Computed values

RbMoS₂ (P1̄, no. 2) was studied in r²SCAN+rVV10, where its mass density equals 4.99 g/cm^3, its ΔE vs. competing phases equals 91 meV per atom and its cohesive energy of the solid equals 4.25 eV per atom.